Computed values

compound	symmetry	system	method	remark	isotropic ⁵³Cr hyperfine coupling a [MHz]	axial ⁵³Cr hyperfine coupling b (A∥ = a + 2b) [MHz]
rutile GeO₂	P4₂/mnm	Cr dopant on a Ge site (Cr_Ge), charge -1, spin 3/2, about D2h symmetry, nucleus: Cr with 6 O at 1.94 to 1.97 Å, part of the defect and with the most spin	PBEsol on HSE06 geometries	transition-metal guests' couplings missed their lab check; the orbital term is left out, and may be large	27.2	1.04
tetragonal TiSrO₃	I4/mcm	Cr dopant on a Ti site (Cr_Ti), charge 0, spin 1, about C1 symmetry, nucleus: Cr with 6 O at 1.80 to 2.01 Å, part of the defect and with the most spin	PBEsol on HSE06 geometries	transition-metal guests' couplings missed their lab check; some of the distortion may be the host's own; the orbital term is left out, and may be large	25.9	-11.5
zinc-blende GaP	F-43m	Cr on Ga's site, charge 0, spin 3/2, about C3v symmetry, nucleus: Cr with 4 P at 2.36 to 2.38 Å, part of the defect and with the most spin	r2SCAN on HSE06 geometries	transition-metal guests' couplings missed their lab check; the orbital term is left out, and may be large; in a test radical the isotropic part was over 25% off the all-electron value	3.82	-3.91
sinoite (Si₂N₂O)	-	Cr dopant on a Si site (Cr_Si), charge -1, spin 3/2, about C1 symmetry, nucleus: Cr with 1 O at 1.84 Å and 3 N at 1.91 to 1.92 Å, part of the defect and with the most spin	r2SCAN on HSE06 geometries	transition-metal guests' couplings missed their lab check; the orbital term is left out, and may be large; in a test radical the isotropic part was over 25% off the all-electron value	20.5	-3.06